DFT results

MgMnO2 (space group P21/m) was studied in r2SCAN+rVV10, where its largest atomic spin magnetic moment equals 4.464 μ_B. Within DFT (PBEsol), hexagonal CaAu₂In (space group P6₃/mmc) is found to have a volume per atom of 22 Å^3/atom. A neutral Ga-on-Zr antisite in Zr4ZnGa (space group I422) (24-atom cell) was studied in hybrid DFT (HSE06), where its near-Fermi-level density of states (DOS, window half-width ≈ 0.4 eV) equals 0.742 states/eV per atom. A neutral Cu-on-Ir antisite (site 2 of 2) in tetragonal Ti₂Ir₂CoCuAl₂ (space group P-4m2) (vs. pure elements, 32 atoms/cell) was studied in r2SCAN+rVV10 (remark: doubtful: it includes the strain energy of another functional's geometry), where its E_form equals 1.7 eV. Within DFT (r2SCAN), substitutional Ga on the Pb site in trigonal PbHgSSe (space group P3m1) (on 1 of 9 sublattice sites) (remark: doubtful) is found to have an energy of substitution of 0.8 eV. Within DFT (r2SCAN), substitutional Ca on the Mg site (4-fold site) in hexagonal ordered Mg₂.₅Zn₀.₅Ga (space group P6₃/mmc) (on 1 of 30 sublattice sites) is found to have a lattice parameter a of 4.627 Å, a c-axis lattice parameter of 17.73 Å, a ⟨d⟩ from the doped site to its 4 NNs of 2.989 Å and a per-atom volume change ΔV/V_0 of 1.457 %. Within hybrid DFT (HSE06), a (11-20)-oriented surface of rhombohedral Zr₆AlO (space group R-3) (slab thickness = 12.5 Å) is found to have an electron work function of 3.6 eV. trigonal LaAu₂ZnGa₂ (space group P-3m1) was studied in PET-MAD-S 1.6 (machine-learned potential) (remark: without LO-TO splitting), where its highest Γ-point phonon frequency equals 180 1/cm. Within DFT (r2SCAN), a (110) film of PdAuIn2 (about 12 Å thick, with Cu for the outermost In) (remark: doubtful) is found to have a near-Fermi-level density of states (DOS, window half-width ≈ 0.2 eV) of 0.323 states/eV per atom. rhombohedral MgScAu₄Al₂ (space group R-3m) was studied in hybrid DFT (HSE06), where its near-Fermi-level density of states (DOS, window half-width ≈ 0.4 eV) equals 0.310 states/eV per atom. A (100)-oriented surface of tetragonal ZrIr₂In (space group I4/mmm) (slab thickness = 6.4 Å) was studied in HSE12s+SOC, where its theoretical VBM–CBM gap equals 0.0 eV. Within DFT (r2SCAN), a neutral Ti-on-Al antisite (next to 2 Co and 6 Ni) in triclinic TiCoNi₄Al₄ (space group P1) (30 atoms/cell) is found to have a mean outward NN displacement Δr around the defect of -0.003 Å and a maximum change in position of a host atom of 0.042 Å. Within DFT (PBEsol), tetragonal BaNb₇O₉ (space group P4/mmm) is found to have a near-Fermi-level density of states (DOS, window half-width ≈ 0.4 eV) of 0.286 states/eV per atom. Within hybrid DFT (HSE06), a (001)-oriented surface of orthorhombic YPdGe₂ (space group Cmcm) (slab thickness = 6.4 Å) is found to have a near-Fermi-level density of states (DOS, window half-width ≈ 0.2 eV) of 0.517 states/eV per atom. Within r2SCAN+SOC, a (001)-oriented surface of tetragonal La₃Zn₂ (space group I4/mmm) (slab thickness = 9.5 Å) is found to have an electron work function of 2.8 eV. Within r2SCAN+SOC, the (110) surface of Heusler ScPd2In (space group Fm-3m) (6.9 Å film) (remark: doubtful: it includes the strain energy of another functional's geometry) is found to have a γ_surf of 1.3 J m⁻².